DFT results

Within HSE06 ΔSCF on r²SCAN+rVV10 geometries, a surface Hf atom (bonded to 6 O, and to O of the adsorbate; 1.6 Å below the adsorbate-free surface's top heavy atom; one of 2 alike) beside the adsorbed product of the step O-Si(OEt)3* + H2O → O-Si(OH)(OEt)2* + EtOH (earlier: Si(OEt)4 binds at O-H and loses OEt as EtOH) on (-111)-oriented monoclinic HfO2 after surface hydroxylation (2.3 × 10¹⁴ terminal and 2.3 × 10¹⁴ bridging OH groups/cm²) (coverage 0.76 per nm²) (remark: its lab check passed, but had no case like this; its calibration, in a metal, may not carry over; the product may have lower forms; less sure for a transition metal in a compound) is found to have a BE(Hf 4f7/2) relative to E_vac of the surface prior to adsorption (single-line experimental calibration) of 21.51 eV.